Sc3Ga5O12 (space group Ia-3d), interstitial Cr / the study of a defect (r2SCAN, against HSE06's band edges) / ΔE_f of the defect at midgap under optimal growth conditions for its formation: 1.59 eV / interstitial formation energy at mid-gap (elemental reference): 0.49 eV
chalcopyrite CuBSe2, Sn dopant on a Se site (SnSe) / r2SCAN, against HSE06's band edges / acceptor level above the VBM: 1.42 eV / ionisation energy of the defect's deepest level with respect to the closer band edge: 0.98 eV
brownmillerite C2A, neutral vacancy on the O sublattice (VO) / r2SCAN+rVV10 / vacancy-induced change in total magnetic moment: 0.00 μB
GdAlSi (space group I41md) / r²SCAN / V/N: 21 Å^3/atom
orthorhombic CuGa3As2Te2 (space group #42) / HSE06+D3 / calculated electronic band gap: 1.2 eV
tetragonal K4U3O10 (space group #139) / r²SCAN / V/N: 17 Å^3/atom
monoclinic K2ZrTe3 (space group #14) / r2SCAN+rVV10 / modulus of rigidity (G): 7 GPa / elastic modulus (E): 18 GPa
Sr2NdTaO6 (space group P21/c) / HSE06 (remark: 4f levels left out) / calculated smallest direct band-gap energy E_g,dir: 5.44 eV